DFT results

Si substituting for Mo at the coincidence interface of tetragonal MoSi2(110) with Si-terminated 3C-SiC(111), one antisite atom per 0.71 nm², matched at 4:9 surface cells, rotated by 0.1°, SiC strained by -2% and -2.3% by r2SCAN (remark: this method missed its lab check; an idealized interface, with no sites tried inside the SiC) -> Rice–Wang strengthening energy per antisite atom on the MoSi2 fracture surface (positive if strengthening, negative if embrittling) -0.96 eV, change in the ideal work of separation per unit area, antisite on the MoSi2 fracture surface -0.22 J/m^2